Computed values

compound  space group  theory  mean atomic volume [A^3/atom]
Cs$_{3}$Rb$_{3}$H$_{3}$Br$_{2}$Cl  Cm, monoclinic  DFT (PBEsol)  35.1